Calculated properties

Fe7Ni (P4/mmm), Co substituting for Ni, 1 in 4 by PBEsol (remark: doubtful) -> substitution energy 0.15 eV
In$_{3}$GaAl$_{3}$N$_{7}$ (R3m, no. 160), C replacing N (C$_\text{N}$) (site 3 of 7), 1 in 21 by PBEsol -> substitution energy 3.79 eV